r²SCAN gives Pd3CuZn4 in P4/mmm a stiffness matrix element C11 of 189 GPa, a stiffness matrix element C12 of 127 GPa, a stiffness matrix element C13 of 147 GPa, a stiffness matrix element C33 of 164 GPa, a stiffness matrix element C44 of 90.0 GPa and a stiffness matrix element C66 of 74.5 GPa.